rhombohedral MnHgSe2 (space group R-3m) by RPA@PBEsol (remark: doubtful: it includes the strain energy of another functional's geometry) → ΔE_f -0.40 eV/atom
tetragonal NbNi4 (space group I4/m) by DFT-PBEsol → ΔE_f -0.23 eV/atom
rhombohedral Au2SnSb (space group R-3m) by r²SCAN+rVV10 → ΔE_f -0.05 eV/atom
rhombohedral Pt3SSe5 (space group R3) by PET-OMat-S (machine-learned potential) (remark: doubtful: it includes the strain energy of another functional's geometry) → ΔE_f -0.38 eV/atom
orthorhombic Ta4SiCN2 (space group Pmm2) by rMS-RPBEl → ΔE_f -0.29 eV/atom
Zr4TiZn (space group P4/mmm) by r²SCAN+SOC → ΔE_f -0.05 eV/atom
Cu2ThBr6 (space group P-31m) by SCAN (remark: doubtful: it includes the strain energy of another functional's geometry) → ΔE_f -1.28 eV/atom
TiZnIn2 (space group P4/mmm) by PET-OMat-S (machine-learned potential) → ΔE_f -0.11 eV/atom